{"formula": "cobalt antimonate (CoSb2O6)", "sg": "P-31m", "case": "neutral Sb vacancy (V_Sb), 27-atom cell, from the pure elements", "xc": "LDA", "remark": "not the ground state; doubtful: it includes the strain energy of another functional's geometry", "defect formation energy [eV]": 6.42}
{"formula": "Pt1 Se8 Sn2 Ti1", "sg": "P3m1", "case": "neutral Se vacancy (V_Se) (site 7 of 8), 36-atom cell, from the pure elements", "xc": "BEEF-vdW", "remark": "doubtful: it includes the strain energy of another functional's geometry", "defect formation energy [eV]": 0.85}
{"formula": "ordered ScTe0.75Se0.25", "sg": "C2/m", "xc": "r²SCAN", "mean distance from Te to its 6 nearest neighbours [Å]": 2.946, "mean distance from Se to its 6 nearest neighbours [Å]": 2.788}
{"formula": "Bi2STeI2", "case": "sheet", "xc": "HSE", "remark": "doubtful", "ionization potential [eV]": 6.66}